an extra Zn atom in amorphous SiO2 of ordinary density, built by bond switching, charge 0, mean over cells by HSE06 on r²SCAN geometries (remark: not checked against measurements; the glass is a bond-switching model) → barrier to migrate 10 Å from its lowest site 1.17 eV
Er-substituted m-phase HfO2 (P21/c) with an Er cation fraction of 6.25% and a compensating O-vacancy fraction of 1.56%, in-plane lattice fixed to the polar phase's (111) plane at -2% biaxial strain, most stable orientation of this phase, one Hf30Er2O63 special quasirandom structure by PBEsol (remark: not checked against measurements; the monoclinic phase is strongly distorted) → mean static permittivity (at fixed strain) 21.6, static permittivity normal to the film (at fixed strain, with its long axis at about 55° to the film's normal, its twofold axis at about 55° to the film's normal and the normal within its acute angle) 21.9, mean optical permittivity 4.90, lowest principal static permittivity (at fixed strain) 17.0, middle principal static permittivity (at fixed strain) 21.0, highest principal static permittivity (at fixed strain) 26.8
an isolated pair of neutral Si and P atoms, lowest electronic state found, the interaction energy over the bare nuclei's repulsion by scalar-relativistic r²SCAN (remark: not checked against measurements) → screening function (0.4 Å apart) 0.136, screening function (0.45 Å apart) 0.116, screening function (0.5 Å apart) 0.0949, screening function (0.6 Å apart) 0.0644, screening function (0.7 Å apart) 0.0454, screening function (0.8 Å apart) 0.0332
gaseous GaMe(NMe2)2⁺, doublet, cation of: bis(dimethylamido)(methyl)gallium by ωB97X-D3(BJ) → Hirshfeld charge on the Ga atom 0.60 e, Hirshfeld charge on the methyl ligand -0.03 e, least positive Hirshfeld charge on one dimethylamido ligand -0.02 e, most positive Hirshfeld charge on one dimethylamido ligand 0.45 e, Hirshfeld spin population on the Ga atom 0.02, Hirshfeld spin population on the methyl ligand 0.01
gas-phase dissociative attachment (e + W(CO)3(PH3) → CO + W(CO)2(PH3)⁻) by B2GP-PLYP-D3(BJ)//ωB97X-D3(BJ) (remark: not checked against measurements) → thermochemical threshold energy at 0 K 0.94 eV
amorphous SiBCN containing 8 atomic percent hydrogen (modeled as Si28B24N54C8H10), reaction B-C + NH3 → B-NH2 + H-C of one molecule with one B-C bond, single site chosen for low TS energy, bond length: 1.72 Å, attacked B coordination: 1 N + 2 C, leaving C coordination: 4 B, angles to the bond at that C: 87°, 109°, 119° by r²SCAN+rVV10 (remark: this method missed its lab check on reaction energies; the glass is a bond-switching model; this glass's gap and easiest reactions may be those of defects) → free energy of reaction (each gas at 1 bar, 25 °C) -0.81 eV, free energy of reaction (each gas at 1 bar, 400 °C) -0.15 eV, free energy of reaction (each gas at 1 bar, 900 °C) 0.68 eV
the reaction SiF3CH3* → CH3* + SiF3* on Si-terminated C54-TiSi2(111) by rev-vdW-DF2 → C-Si distance in the transition state (breaking bond) 2.15 Å, magnitude of the transition state's imaginary frequency (rigid slab) 183 cm-1, net Bader charge on the adsorbate in the transition state -0.36 e, zero-point correction to the forward barrier -0.04 eV
Cu vacancy on Al-terminated C2/m CuAl(110), ideal bulk cut, most stable termination, unit cell with β = 125° by r2SCAN (remark: not checked against measurements; its lowest form is Al vacancy plus Al on Cu's site; a lower path may exist; a lower form of the defect may exist; may depend on the cell's size; this ideal face wouldn't be stable in equilibrium; the path runs obliquely to this direction) → Vineyard attempt frequency (across [1-10]) 110 THz, magnitude of the saddle's imaginary frequency (across [1-10]) 1.0 THz
gas-phase reaction Zr(NHEt)(NMe2)3 → ZrH(NMe2)3 + HN=CHMe by r²SCAN-D4//PBE0-D3(BJ) (remark: not checked against measurements; the saddle lies below the separated products) → activation enthalpy at 298 K (one step) 155.0 kJ/mol
gaseous Hf(NMe2)2(OEt)⁺, cation of: bis(dimethylamido)(ethoxo)hafnium by ωB97M-V//ωB97X-D3(BJ) → ground-state spin multiplicity 1
cubic AuAl2 (No. 225), H interstitial migration, tunneling neglected by r²SCAN + harmonic transition-state theory (remark: not checked against measurements; rough, as the barrier is comparable to kT) → ratio of deuterium's diffusivity to hydrogen's (100 °C) 0.62, ratio of deuterium's diffusivity to hydrogen's (400 °C) 0.69, ratio of deuterium's diffusivity to hydrogen's (800 °C) 0.70
gas-phase ion-pair dissociation e⁻ + CF3CHFCHF2 → CHF2CHCF3⁺ (rearranged) + F⁻ + e⁻, parent molecule: 1,1,1,2,3,3-hexafluoropropane by B2GP-PLYP-D3(BJ)//ωB97X-D3(BJ) (remark: not checked against measurements) → thermochemical threshold energy at 0 K 10.33 eV
transition state of the gas-phase reaction HfCpCl3 + SiH(OSiH3)3 → Hf(Si(OSiH3)3)CpCl2 + HCl, singlet path; second reactant: a molecular model of a hydride; surface modeled: silica by ωB97X-D3(BJ) (remark: another of the model's groups binds in the highest saddle, which may lie too low) → Hf-Cl distance (breaking bond) 2.75 Å, Hf-Cl Mayer bond order (breaking bond) 0.47, H-Si distance (breaking bond) 2.13 Å, H-Si Mayer bond order (breaking bond) 0.08, Hf-Si distance (forming bond) 2.78 Å, Hf-Si Mayer bond order (forming bond) 0.83
cubic Rh (No. 225), Ir_Rh center by RPBE (remark: the same calculation in PBEsol missed its lab check) → isotropic principal value of the elastic dipole (positive if it expands the crystal) 0.4 eV
B20 CoSi(001) / 7 atomic planes of Ti-terminated rock-salt TiN(111) / B20 CoSi(001) junction, bottom-to-top order, 5:12:5 commensurate interface supercell (surface cells per layer), max. strain 2.4%, layer-to-layer twist of close-packed rows 7°, then 7° by PBEsol + Landauer transport (remark: the same calculation in r2SCAN missed its lab check on sharp joins of pure metals; an idealized interface; may not be converged; sensitive to the cell, as the crystal has few channels; its magnetic state is unsure) → specific resistance of one spin channel alone (spin up) 94.6 fΩ m², specific resistance of one spin channel alone (spin down) 94.4 fΩ m²
As vacancy near where Al2O3 meets the cation-terminated (001) face of In0.5Ga0.5As, Al2O3 on the lower cation-terminated (001) side of In0.5Ga0.5As, interface 2, site 1.9 Å into the In0.5Ga0.5As with a coordination shell of 2 Ga and 2 In by HSE06 (remark: one site in one model; this method missed its lab check) → isotropic In-115 hyperfine coupling of the atom with the most spin (charge state 0) 2685.9 MHz
H2PO4⁻-mediated Al–N bond scission in the AlN model cluster Al(OH)2(H2O)-NHAl(OH)2(H2O) in water, 3 additional explicit H₂O, etchant at 1 mol L⁻¹, path starting with binding of the new group at the metal center by r²SCAN-D4/SMD//B3LYP-D4 (remark: this method missed its lab check; includes the metal's uptake of water; the metal may hold too few waters; forms with a further bridge, which can be much lower, were left out) → Gibbs energy of the reactant complex relative to the separated reactants (25 °C) -32.2 kJ/mol, Gibbs energy of the first transition state relative to the separated reactants (Al-O forms, 25 °C) -3.0 kJ/mol, Gibbs energy of the intermediate relative to the separated reactants (with the bond whole and a new group other than water on the metal, 25 °C) -48.9 kJ/mol, Gibbs energy of the second transition state relative to the separated reactants (Al-N breaks, 25 °C) -6.8 kJ/mol, Gibbs energy of the product complex relative to the separated reactants (25 °C) -87.3 kJ/mol
clean (110) surface of InP following HBr adsorption to a coverage of 4.1 molecules/nm², removal of one surface atom as PBr3(g), 1.47 nm² slab cell by rev-vdW-DF2//r²SCAN+rVV10 (remark: not checked against measurements; an upper bound) → removal energy (at the easiest site found, with any ligands taken from the surface) 4.95 eV
gas-phase dissociation Ru(CO)(CNMe) → Ru(CNMe) + CO, CNMe: methyl isocyanide by PBE0-D3(BJ)//ωB97X-D3(BJ) (remark: not checked against measurements; a ground state's spin is unsure) → bond dissociation energy at 0 K 2.03 eV
CO* → C* + O* on CO-precovered Ru(0001) (5.9 CO/nm²), slab cell with a surface area of 1.02 nm² by RPBE//rev-vdW-DF2 (remark: any barrier to entering the layer is left out) → energy of the transition state relative to the gas-phase reactant 1.04 eV
clean W(110), reaction Mo(NMe2)4 → Mo(NMe2)3* + NMe2* (Mo(NMe2)4 = tetrakis(dimethylamido)molybdenum) at a full inhibitor layer of (dimethylamino)trimethylsilane (bound by SiMe3(NMe2) → SiC5H14N* + ½ H2; 2.0 per nm²), less one molecule per cell,, 10 Pa gas pressure, 1.48 nm² cell by transition-state theory on r²SCAN+rVV10 (remark: not checked against measurements; the product can fall back, so it assumes a further step that takes 1 s; with estimated vibrations) → log10 of the net rate per site in s⁻¹, ignoring competing reactions (150 °C) -1.0, log10 of the net rate per site in s⁻¹, ignoring competing reactions (250 °C) -0.6, log10 of the net rate per site in s⁻¹, ignoring competing reactions (350 °C) -0.3
polar Pca2₁ phase of ZrO2 with 6.25 cat.% Ba and compensating vacancies on 3.12% of O sites, (001)-oriented film, ε = 0% (biaxial), one Zr30Ba2O62 special quasirandom structure, monodomain, x1 along the long cell axis, x3 along P referenced to fluorite by r²SCAN+rVV10 (remark: not checked against measurements) → piezoelectric constant d33,f of a clamped film (along its normal) -5.43 pm/V
IrSi deposition on the Si-terminated (011) face of IrSi (indexed with b < a < c) by thermal ALD with successive exposures to IrH(PF3)4, SiH4 and H2, doses: 10 Pa for 2 s then 100 Pa for 10 s then 100 Pa for 10 s, with 5 s purges by a mean-field microkinetic model on rev-vdW-DF2 (worse than guessing on published processes) (remark: this model missed its lab check; growth from the precursor alone may be false; some by-products' volatility is assumed; saturation is unsure, as dense layers rebuild the surface; no growth of IrSi; that may be false, as this functional puts deposition too far uphill) → net Ir growth per cycle (100 °C) 0.00 atoms/nm², net Si growth per cycle (100 °C) 0.00 atoms/nm²
isolated neutral Na–Xe diatomic system, lowest state found, referenced to the free atoms by scalar-relativistic CCSD(T) (remark: not checked against measurements) → interaction energy (0.2 Å apart) 10465.3 eV, interaction energy (0.25 Å apart) 6458.1 eV, interaction energy (0.3 Å apart) 4300.1 eV, interaction energy (0.4 Å apart) 2132.3 eV, interaction energy (0.45 Å apart) 1544.3 eV, interaction energy (0.5 Å apart) 1146.6 eV
free-standing Al2O3(001) (θ parent phase, C2/m, thickness of 6 cation layers), orientation referred to a 11.8 Å × 2.9 Å × 5.6 Å cell, 2×1 periodic cell, after adsorption of 3 HF per 34 Å² on each face by one-shot HSE06 on r²SCAN+rVV10 orbitals and geometries (remark: not checked against measurements) → surface energy (mean of both faces, relative to the crystal and free HF at 0 K) -0.99 J/m², energy relative to the bulk α (corundum, R-3c) phase and free HF at 0 K -131.7 meV per cation, energy of the crystal that it was cut from relative to the bulk α (corundum, R-3c) phase 45.1 meV per cation, energy change from the bare film (per HF taken up, negative if favorable) -2.379 eV
N-doped amorphous Ga-Zn-O (one N_O, Ga:Zn = 1:2), former O site (4 × Zn, originally 1.95, 1.97, 2.00, 2.02 Å), EF at CB edge, vs. 1/2 N2 and 1/2 O2 by HSE06 (remark: a learned potential made the glass; not checked against measurements, and a related check on crystals missed; one site in one model) → formation energy (charge +1) 5.76 eV, formation energy (charge -1) 3.74 eV
gaseous Mg(OMe)2⁺, doublet, cation of: dimethoxomagnesium by ωB97X-D3(BJ) → Hirshfeld charge on the Mg atom 0.99 e, least positive Hirshfeld charge on one methoxo ligand -0.33 e, most positive Hirshfeld charge on one methoxo ligand 0.34 e, Hirshfeld spin population on the Mg atom 0.02, lowest Hirshfeld spin population on one methoxo ligand 0.00, highest Hirshfeld spin population on one methoxo ligand 0.97
wet-etch reaction in which HF in water breaks the Si-Si bond of silicon modeled as a SiH2(OH)-Si(SiH3)3 cluster, microsolvated by 3 extra waters, 1 mol/L etchant, associative route by ωB97M-V/SMD//B3LYP-D4 (remark: this method missed its lab check; the change with temperature is unreliable) → Gibbs energy barrier at 80 °C (largest rise from the reactants or any minimum reached first) 63.6 kJ/mol, log10 of the Eyring rate per bond in s⁻¹ (80 °C, 1 mol/L of etchant) 3.5
cristobalite-like GeSe2 (No. 122), Si_Se center by G0W0@r²SCAN + r²SCAN+rVV10 relaxation energies (remark: a charge may not be stable; not converged with the cell's size; not checked against measurements) → transition level above valence band (+2/+1) 0.67 eV, transition level above valence band (+1/0) 0.58 eV, transition level above valence band (0/-1) 1.75 eV, transition level above valence band (-1/-2) 1.64 eV
the product complex of the gas-phase reaction MoCl5 + SiH(NH2)3 → MoHCl4 + SiCl(NH2)3, doublet; second reactant: a molecular model of a hydride on nitride; surface modeled: silicon nitride by r²SCAN-D4//ωB97X-D3(BJ) (remark: not checked against measurements) → enthalpy at 298 K relative to the separated reactants -128.5 kJ/mol
N substituting for one Mo atom at a depth of 4.4 Å in Mo(110), off-site relaxation of N by RPBE on rescaled rev-vdW-DF2 geometries (remark: the same calculation in rev-vdW-DF2 missed its lab check on pure metals) → substitution energy (N taken from gaseous NH3 minus 3/2 H2, Mo returned to solid Mo) 2.67 eV
adsorbate-free α-Fe2O3(01-12), reaction Fe* + AlCl3(g) → [1 Al in Fe's place]* + FeCl3(g) at a top Fe atom (originally bonded to 5 O), 1.35 nm² slab cell by r²SCAN+rVV10 (remark: not checked against measurements) → reaction energy of the conversion -0.48 eV